DFT results

formula; symmetry; method; remark; electron effective mass [electron masses]
NaScCdCl₆; #143; GGA-PBEsol; -; 1.88
ZnAsS₃; #12; rVV10; -; 0.20
BeZn₂CdTe₄; #111; MGGAC; -; 0.29
PtSe₂Cl₆; #2; HSE06+D3(BJ); -; 0.66
ZrHf₂S₂Se₄; #12; HSE06 hybrid DFT; doubtful; 0.51
Zn2SeTe; I-42d; GGA-PBEsol; -; 0.09
Be₂CdZnTe₄; #156; HISS+SOC; -; 0.37
Cu₂CaGeTe₄; #121; HSE06 hybrid DFT; -; 0.49
KHIBr; P63mc; r2SCAN+D3(BJ); -; 0.43
CsAgC2; P4/mmm; rev-vdW-DF2; -; 0.52
ordered Sn₀.₅Si₀.₅O₂; #30; r2SCAN meta-GGA; -; 0.30
RbKAs₂F₈; #5; DFT-LDA; -; 1.79
NaNbOCl₄; #5; rVV10; -; 1.34
In₂BaCl₂Br₂; #12; SCAN+rVV10; -; 0.54
Hg2AgAlS4; I-42m; DFT-LDA; -; 0.08
Li6As2O6SeS; R3; r2SCAN meta-GGA; -; 1.12
Zr₂N₂O; #139; GGA-PBEsol; doubtful; 0.32
Mg₂Cd₃Se₃Te₂; #160; PBEsol+D3(BJ); -; 0.09
Ca₂PI; #160; GGA-PBEsol; -; 0.59
LaInCu₂O₄; #164; LDA+U; -; 0.45
NaAgO₂; #15; AM05; doubtful; 1.42
Cu₂ZnAl₂Se₅; #8; AM05; -; 0.12
Pb₃Hg₂Se₅; #160; HLE17; -; 0.22
ordered SrSe₀.₇₅Te₀.₂₅; #139; GGA-PBEsol; doubtful; 0.36